Computed values

- AlGeP in P3m1: r2SCAN electron mass m* in the basal (ab) plane 0.41 m0, effective electron mass in the c direction 0.33 m0
- Mg2Pd2Pt3 in C2/m: r2SCAN principal component of the electric field gradient at the magnesium site 0.47 ×10²¹ V/m², asymmetry parameter of the electric field gradient at Mg 0.60, absolute value of eQV_zz/h at the magnesium nucleus 2.26 MHz, highest NQR transition frequency for Mg 0.640 MHz, principal component of the electric field gradient at the palladium site 4.03 ×10²¹ V/m², asymmetry parameter of the electric field gradient at Pd 0.18
- CaIn6Rh4 in I-42m: r2SCAN average Bader volume of Ca 15.1 Å^3, average Bader volume of Rh 21.5 Å^3, average Bader volume of In 22.6 Å^3
- Mg4Ir2AlSi in P-6m2: r2SCAN avg. Bader charge (Mg) 1.55 e, avg. Bader charge (Ir) -4.02 e, avg. Bader charge (Al) 1.68 e, avg. Bader charge (Si) 0.18 e
- Mn17Fe12 in I-43m: r2SCAN average volume per atom 13.1 Å3/atom
- Ni2PdPtTe6 in R3: r2SCAN avg. Bader charge (Ni) 0.15 e, avg. Bader charge (Pd) -0.14 e, avg. Bader charge (Pt) -0.43 e, avg. Bader charge (Te) 0.05 e
- CrGeTi in Pnma: r2SCAN (remark: metallic, and in good metals electrons carry most of the heat) Pugh ratio (K/G) 1.45, longitudinal acoustic velocity 5.95 km s⁻¹, transverse sound velocity 3.56 km s⁻¹, vm 3.94 km s⁻¹, Debye temp. 474 K, minimal lattice thermal conductivity (k_min) 1.2 W/m·K
- CdHg2S3 in Cmc2_1: GW (G0W0 from r2SCAN) calculated bandgap energy 0.93 eV
- V6MnFe5 in Immm: r2SCAN elastic modulus c11 242 GPa, elastic modulus c12 48.1 GPa, elastic modulus c13 43.8 GPa, elastic modulus c22 238 GPa, elastic modulus c23 48.7 GPa, elastic modulus c33 242 GPa
- Hg2ZnO3 in Cmc21: r2SCAN principal component of the electric field gradient at the zinc site -0.73 ×10²¹ V/m², asymmetry parameter of the electric field gradient at Zn 0.99, absolute value of eQV_zz/h at the zinc nucleus 2.15 MHz, highest NQR transition frequency for Zn 0.569 MHz
- Ba5Br5Ir in C2/m: r2SCAN+rVV10 me* (11° from c*) 1.8 m0, electron mass 11° off the a-axis 4.0 m0, effective mass of electrons along the crystallographic b axis 4.6 m0
- NiPd4 in I4/mmm: r2SCAN nearest-neighbour bond length d(Ni–Pd) 2.57 Å, Pd–Pd nearest-neighbor distance 2.75 Å
- CrGdO6Pt in P-31c: r2SCAN average volume per atom 12.2 Å3/atom
- FGaLiO4P in P-1: r2SCAN E_f -2.53 eV per atom
- Al4CaPd2 in P4_2/mnm: r2SCAN absorptive part of the interband relative permittivity at 3 eV 11, absorptive part of the interband relative permittivity at 5 eV 5.3
- CrPt2Rh9 in P4/mmm: r2SCAN local magnetic moment on Cr 2.54 μB, local magnetic moment on Pt -0.09 μB
- ErPSe4 in P-1: r2SCAN+rVV10 hole effective mass mh* at 4° from the b* axis 0.82 m0, mh at 2° to [001] 1.8 m0, effective mass of holes at 4° to the bc-plane normal 4.0 m0
- La4Sb2PTe in P2/m: r2SCAN+rVV10 occupied Te 5p band centre relative to EF -3.78 eV
- GeNiO3 in R-3: r2SCAN+U shifted to the HSE06 gap static index of refraction (electronic only) 1.97, ε∞ 3.88, 589 nm refractive index 2.00, long-wavelength birefringence 0.004, refractive-index anisotropy at 589 nm 0.008, Abbe number 41
- Cs2F6O2 in P1: r2SCAN average volume per atom 20.2 Å3/atom
- In2GaTe4 in I-42m: r2SCAN+rVV10 spectral extent of optical hyperbolicity 0.04 eV, absorptive part ε2 of the interband dielectric function averaged from 800 to 2500 nm 1.5
- Bi3Pd12Zn in P4/mmm: r2SCAN bare Drude plasma energy 2.36 eV, minimum Drude plasma frequency over polarization directions 1.72 eV, localised surface plasmon Q factor (−ε1/ε2) for 633 nm light 0.07, solar energy absorption of an opaque layer 36 %, daylight transmission at 10 nm thickness 13 %, spectral extent of optical hyperbolicity 0.00 eV
- perovskite LaO3Pd: r2SCAN shear modulus 33.1 GPa, Young's modulus E 93.3 GPa, Poisson ratio (ν) 0.41, density ρ 7.49 g/cm³, bulk modulus under hydrostatic loading 173 GPa, universal anisotropy factor AU 0.92
- Cu2ZnAl2 in Pmmn: r2SCAN elastic modulus c44 78.7 GPa, elastic modulus c55 82.9 GPa, elastic modulus c66 36.2 GPa